Calculated properties

harmonic transition-state theory on r²SCAN+rVV10//rev-vdW-DF2 gives CuI* decomposition to Cu* + I* over Al-terminated θ-CuAl2 (001) pre-covered by 15.7 Al nm⁻² (supercell area of 1.46 nm²) (remark: the same calculation in rev-vdW-DF2 missed its lab check on clean surfaces' barriers; the surface itself rearranges; it may split as it lands) a log10 of the rate constant of the forward reaction in s⁻¹ at 200 °C of 11.6, a log10 of the rate constant of the forward reaction in s⁻¹ at 300 °C of 11.7 and a log10 of the rate constant of the forward reaction in s⁻¹ at 400 °C of 11.8.
r²SCAN ΔSCF gives the magnesium-tantalum pair (Mg_Hf–Ta_Hf) in m-HfO2 (charge -1, atom: Mg with 7 O at 2.04 to 2.47 Å, part of the defect) (remark: such values missed their lab check, which had only other elements; the frozen core may make Mg's shifts 10 to 20% too large) a Mg 2p XPS chemical shift vs. Mg on the Hf site (q = -2) of 0.33 eV, a Mg 2p BE shift due to initial-state effects, relative to the Mg-on-Hf defect at q = -2 of 0.33 eV and a final-state component of the Mg 2p CLS (vs. Mg_Hf with q = -2) of 0.00 eV.
r²SCAN+rVV10 gives tetragonal (P42/nmc) Hf0.5Zr0.5O2 with Ca on 3.12% of the cation sites and Ta on 6.25% of the cation sites (stress-free, one quasi-random Zr15Hf14Ta2CaO64 cell) (remark: not checked against measurements; the tetragonal cell is distorted, and is tetragonal only on average) a theoretical bandgap energy (counting any defect levels) of 4.2 eV.
PBEsol on HSE06 geometries predicts that a copper-on-silicon substitution (Cu_Si) in 3C-SiC (3C polytype, charge +1, spin 1, about C3v symmetry, nucleus: C with 3 Si at 1.87 to 1.89 Å and 1 Cu at 2.00 Å, 2.0 Å from the atom with the most spin, mean of 3 alike) has a ¹³C isotropic hyperfine parameter a_iso of 16.0 MHz, an anisotropic ¹³C HFC A_aniso (A∥ = A_iso + 2A_aniso) of 12.9 MHz and a net spin within the atom's Voronoi cell of 0.298 electrons.
r2SCAN gives the nitrogen-tin pair (N_Si–Sn_Si) in Si (N↑ − N↓ equivalent to 0 μB at q = +1 and 1 μB at q = 0) (remark: from an extrapolated curve; such barriers missed their lab check, and real ones can be far lower) a classical h⁺ capture barrier (CCD curve crossing, q_initial = 0) of 0.02 eV.
PW6B95-D3(BJ)//ωB97X-D3(BJ) predicts that the prereaction complex for the ligand exchange TiH3I(g) + BH3(g) → TiH4(g) + BH2I(g) (2S+1 = 1) (remark: not checked against measurements) has a relative enthalpy at 298 K (vs. separated reactants) of -256.2 kJ mol⁻¹.
rev-vdW-DF2 predicts that W(C6H6)* → W* + C6H6* on the W(110) surface (remark: this method missed its lab check; an adsorbate's ring lies on the surface, and has nearly left its metal) has a forward activation barrier from the adsorbed reactant of 0.43 eV.
r2SCAN gives a self-supporting film (orientation (110), thickness 3.95 nm) of OsSi in Pm-3m (19-layer slab) (remark: this method missed its lab check on elements' work functions) a work function of 5.11 eV.
r²SCAN+rVV10 predicts that initially bare NbN(100), after replacing 7.7 N per nm² by 3 F each (0.78 nm² cell) (remark: a rebuilt layer, which a real surface needn't reach; r2SCAN+rVV10's magnetism here may be an artefact; the slab may be too thin) has a number of broken back bonds per cell of 10.
r²SCAN on HSE06 geometries predicts that a platinum-on-zinc substitution (Pt_Zn) in ZnO (charge -1, spin 1/2, about Cs symmetry, nucleus: Zn with 4 O at 1.96 to 1.97 Å, 5.02 Å from the atom with the most spin) (remark: the isotropic part lacks core polarization) has an isotropic hyperfine coupling constant of ⁶⁷Zn of 7.09 MHz and a Zn-67 anisotropic HFCC A_dip (A∥ = A_iso + 2A_dip) of 0.59 MHz.
r²SCAN with half a core hole predicts that an O atom (neighbours Zn at 1.93 Å (which has 5 O), Zn at 1.95 Å (5 O), Ga at 1.98 Å (5 O), Zn at 2.36 Å (5 O)) in amorphous InGaZnO4 of low density (5.53 g/cm³) (defect-free, quenched sample 5, 1 eV broadening, energy scale calibrated to ZnO's measured peak) (remark: such values missed their lab check; a learned potential made the glass) has an E_onset (O K-edge, σ = 0.25 Mb) of 531.74 eV, a center of gravity of the O K-edge absorption from 528 to 548 eV of 539.12 eV, a position of the 1st of 3 absorption peaks at the O K edge of 534.0 eV, an O K-edge XAS peak position (peak 2 of 3) of 538.7 eV and an O K-edge XAS peak energy E_peak (3rd of 3) of 542.0 eV.
optB88-vdW//rev-vdW-DF2 predicts that AlClI2/D0_23-ZrAl3(110) (Al-terminated) (remark: the same calculation in rev-vdW-DF2 missed its lab check; some starts fell apart, so it may be short-lived) has an Ead (negative = bound) of -2.47 eV and a formation energy (reference phases: Al(s), HCl(g), HI(g), H2(g)) of -5.52 eV.
RPBE predicts that bismuth cluster containing 4 atoms, supported on platinum(111) (putative global minimum, unreacted with the surface) (remark: the same calculation in r2SCAN+rVV10 missed its lab check; a larger cell may hold a lower, longer shape) has an energy to remove one atom from the cluster as an isolated adatom of -0.45 eV.
rev-vdW-DF2 gives MoF6 on an otherwise clean Ta(110) surface (coverage 0.81 per nm², reacted: split into MoF4 (on Ta) and 2 × F (on Ta), 2 Mo-F bonds opened) (remark: the same calculation in r2SCAN+rVV10 missed its lab check; other products may be lower) a reactive chemisorption energy, gas-phase reference (negative = exothermic) of -7.05 eV.
transition-state theory with Eckart tunneling on r²SCAN-D4//ωB97X-D3(BJ) gives the gas-phase abstraction VCl4 + CH3 → VCl3 + CH3Cl (remark: not checked against measurements) a log10 of the bimolecular rate constant in cm³/(molecule·s) at 100 °C (high-pressure limit) of -11.1, a log10 of the bimolecular rate constant in cm³/(molecule·s) at 200 °C (high-pressure limit) of -11.2, a log10 of the bimolecular rate constant in cm³/(molecule·s) at 300 °C (high-pressure limit) of -11.3 and a log10 of the bimolecular rate constant in cm³/(molecule·s) at 400 °C (high-pressure limit) of -11.3.
r²SCAN+rVV10 predicts that the band of the Al-F stretch of F bonded to two Al (mixed with the symmetric Al-F stretch of F bonded to two Al; motion of the slab's own bonds; 20 modes per cell) on fluorinated α-Al2O3(0001), with 15.3 bridging F per nm² (1.4 nm² surface cell) (remark: such values missed their lab check in r2SCAN+rVV10) has an intensity-weighted average harmonic wavenumber of 651 cm⁻¹.
rev-vdW-DF2 predicts that Ir(CH2CHCH2)3 on the (111) surface of iridium precovered with 3.7 NH species per nm² (supercell area of 1.61 nm²) (remark: the layer rearranges into a lower form than its reference; the search may have missed a lower arrangement of the layer) has a q_Bader(ads) of -0.07 e, a work function shift upon adsorption of -0.60 eV and a maximum harmonic vibrational wavenumber of the adsorbate of 3111 cm⁻¹.
optB88-vdW//rev-vdW-DF2 gives NH3* → NH2* + H* on Mo(321) precovered with 3.0 (CH3)3CN/nm² (supercell area of 1.67 nm²) (remark: the same calculation in rev-vdW-DF2 missed its lab check on clean surfaces' barriers; the layer has a lower arrangement that the search missed; counts from the reactant's rearranged layer; the top may be too high, as its layer is in a higher form than the reactant's; the search may have missed a lower arrangement of the layer; the clean surface's cell may differ in width) a ΔΔE_TS (covered − clean, each vs. gas phase) of 0.29 eV.
HISS predicts that Ga on Hf's site near the interface of amorphous HfO2 on amorphous InGaZnO4 (2.0 Å into the amorphous HfO2 from interface 2, at a site bonded to 6 O, Fermi level at the VBM of amorphous InGaZnO4, against α-Ga and hcp Hf) (remark: one site in one model; not converged with the cell's size; a hybrid's energy for a metal is a doubtful reference; not checked against measurements) has a formation energy of the +1 charge state of 4.95 eV.
transition-state theory on HSE06-D3(BJ) on r²SCAN+rVV10 geometries gives one Si atom on free-standing monolayer 1H-MoS2 with two S vacancies, one in each face and as close as they can be (remark: not checked against measurements; bonds of the sheet break open; only between two bound sites, not for getting free; assumes that the spin changes freely; rough, by a factor of ten or more; no tunnelling) a log_10[k(25 °C)/s⁻¹] for crossing the sheet-penetration barrier from the site where it lands of -27.5 and a log_10[k(400 °C)/s⁻¹] for crossing the sheet-penetration barrier from the site where it lands of -5.0.
HSE06 gives the lanthanum-yttrium pair (La_Hf–Y_Hf) in HfZrO4 in Pc (ordered phase of the alloy, minimum-energy defect configuration at each q) (remark: the pair may not be bound; not checked against measurements) a ΔEf (q = -2, EF = E_VBM) at a hydrostatic volume change ΔV/V0 = -1.5% of 471 meV, a ΔEf (q = -2, EF = E_VBM) at a hydrostatic volume change ΔV/V0 = +1.5% of -450 meV, a strain-induced shift in formation energy under -2% in-plane biaxial strain on (001), q = -2, EF = E_VBM of 766 meV, a strain-induced shift in formation energy under +2% in-plane biaxial strain on (001), q = -2, EF = E_VBM of -705 meV, a formation energy change ΔE_form at the VBM for defect charge -2 (uniaxial stress ∥ [100], -1% strain) of 65 meV and a formation energy change ΔE_form at the VBM for defect charge -2 (uniaxial stress ∥ [100], +1% strain) of -64 meV.
r²SCAN-D4/SMD//B3LYP-D4 gives the aqueous oxidation of the Si-Si bond of Si(OH)3-Si(SiH3)3 (a cluster model of silicon) by HO2⁻ (3 further explicit waters, etchant at 1 mol/L, multistep oxidation) (remark: this method missed its lab check) a relative Gibbs energy of the pre-reactive complex (25 °C, separated reactants as zero) of -29.5 kJ mol⁻¹, a G(TS1) − G(separated reactants) for Si–O bond formation with H transfer at 25 °C of 15.3 kJ mol⁻¹, a relative Gibbs energy of the intermediate adduct (25 °C, separated reactants taken as zero) of -7.2 kJ mol⁻¹, a Gibbs free energy change from the separate reactants to transition state 2 (Si–O bond formation, Si–Si and O–O bond rupture, H transfer) at 25 °C of -20.6 kJ mol⁻¹ and a product-complex free energy at 25 °C, referenced to the free reactants of -516.9 kJ mol⁻¹.
TASK on r²SCAN geometries gives the Fd-3m silicon host with zinc impurities at 3.12% occupancy of the Si site (1.5×10²¹ cm⁻³) (periodic dopants in the neutral charge state, lattice vectors of the r2SCAN-relaxed undoped host, spin-orbit effects omitted) (remark: the same calculation in HSE06 missed its lab check) a hole optical mass from rigid-band filling of the pure host to the same carrier concentration of 0.402 m0 and an unscreened plasmon energy of the undoped host at matched hole density in the rigid-band approximation (RBA) of 3.26 eV.
harmonic transition-state theory on r²SCAN+rVV10//rev-vdW-DF2 predicts that the reaction Ru(C6H6)(chd)* → Ru(cyclo[CH2CHCHCHCHCH])(C6H6)* + H* on Ru(10-11) (chd: 1,3-cyclohexadiene) (remark: the same calculation in rev-vdW-DF2 missed its lab check on barriers) has a log10 of the rate constant of the forward reaction in s⁻¹ at 200 °C of 6.4, a log10 of the rate constant of the forward reaction in s⁻¹ at 300 °C of 7.6, a log10 of the rate constant of the forward reaction in s⁻¹ at 400 °C of 8.4 and a log10 of the reactive sticking probability at 300 °C of 0.0.
rev-vdW-DF2 gives atomic H adsorbed on Ni/Si-terminated NiSi(111) precovered with 1.3 iPr-amd per nm² (1.54 nm² cell, iPr-amd: N,N'-diisopropylacetamidinate) a q_Bader(ads) of -0.64 e, a work function shift upon adsorption of 0.00 eV and a maximum harmonic vibrational wavenumber of the adsorbate of 2018 cm⁻¹.
DD-PBE0 on HSE06 geometries predicts that a lead-on-silicon substitution (Pb_Si) in α-quartz SiO2 in P3221 (charge -1, spin 1/2, about C1 symmetry, nucleus: Si with 4 O at 1.57 to 1.63 Å, 3.39 Å from the atom with the most spin) has a net spin within the atom's Voronoi cell of 0.004 electrons.
r²SCAN + defect scattering theory predicts that the carbon-vacancy pair (C_i–V_Al) in Zr4Al3 in P6/mmm (in a hole beside the vacant site) (remark: not checked against measurements) has a Tr(Δρ0)/(3c) (c → 0) of 54.6 μΩ cm per at.%, a dρ_0,a/dc (c → 0) of 71.4 μΩ cm per at.% and a c-axis residual resistivity per atomic percent in the dilute limit of 20.8 μΩ cm per at.%.
HSE06-D3(BJ)//r²SCAN+rVV10 gives the ligand transfer F* + Al(C2H5)3 → C2H5* + AlF(C2H5)2, which hands C2H5 to a top Al atom (originally bonded to 6 F) on 6-fold site of α-AlF3(01-12) (1.92 nm² supercell) (remark: r2SCAN+rVV10 missed its lab check on barriers; a higher saddle may lie on the way; a lower path may exist; a more strongly bound state lies off this path; the product has a lower form) an overall energy barrier, desorption included (largest energy rise from any state to any later state) of 2.82 eV.
r²SCAN with semicore states gives an O atom (bonded to 3 Ga at 1.82 to 1.94 Å) (the higher in coupling of 2 such) in am-Ga2O3 (quenched structure 8, no defects) (remark: such values missed their lab check; a learned potential made the glass) a C_Q (e²qQ/h) of ¹⁷O of 6.72 MHz.
HISS gives a niobium-on-cadmium substitution (Nb_Cd) in CdTe (N↑ − N↓ equivalent to 1 μB at q = +2 and 2 μB at q = +1) (remark: such values missed their lab check) a PL FWHM (0 K, electron capture, initial charge +2) of 0.17 eV.
rev-vdW-DF2 predicts that H* on Si-terminated Mo3Si(110) with Cl preadsorbed at a coverage of 4.4 nm⁻² (supercell area of 1.35 nm²) has a shortest H-Mo distance (adsorbate H, surface Mo) of 1.73 Å.
LDA predicts that a 5-layer stack of H-MoTe2 in AbA BcB CaC BcB AbA stacking (bottom-up stacking notation, uppercase anions) (remark: not checked against measurements) has a theoretical bandgap energy of 0.8 eV.